[HSE06 (partly with r2SCAN force constants) + T-matrix] α-Ga2O3 (space group R-3c), As on Ga's site, charge +2 (remark: not checked against measurements; the defect's scattering is probably a little low; a charged defect's resonance can depend on the cell's size): lowest resonance frequency in phonon scattering from the phase shifts, including broad resonances = 4.1 THz
[optB88-vdW//rev-vdW-DF2] the reaction Ru(dmbd)(CO)3(g) + 3 CH3OH(g) → Ru(s) + dmbd(g) + 6 HCHO(g), dmbd: 2,3-dimethylbutadiene (remark: this method missed its lab check, putting depositions too far uphill): electronic contribution to the reaction energy = 5.01 eV, Gibbs free energy change at 200 °C for gaseous reactants and products each at 1 bar = 2.42 eV, Gibbs free energy change at 300 °C for gaseous reactants and products each at 1 bar = 1.99 eV, Gibbs free energy change at 400 °C for gaseous reactants and products each at 1 bar = 1.55 eV
[HSE06] interstitial F in amorphous In-Ga-Zn oxide (In:Ga:Zn = 2:2:1), mean over 4 sites with 3 In around the defect's anion, Fermi level at the conduction band minimum, against ½F2 (remark: a learned potential made the glass; not checked against measurements): energy of formation for charge state -1 = -3.27 eV
[G0W0@ωB97X-D3(BJ)//ωB97X-D3(BJ)] gaseous BF3(NCMe), name: (acetonitrile)trifluoroboron: ionization energy of occupied level 1, counted from the highest, degenerate levels grouped = 13.8 eV, ionization energy of occupied level 2, counted from the highest, degenerate levels grouped = 14.0 eV, ionization energy of occupied level 3, counted from the highest, degenerate levels grouped = 14.4 eV, ionization energy of occupied level 4, counted from the highest, degenerate levels grouped = 14.8 eV, ionization energy of occupied level 5, counted from the highest, degenerate levels grouped = 15.0 eV, ionization energy of occupied level 6, counted from the highest, degenerate levels grouped = 17.6 eV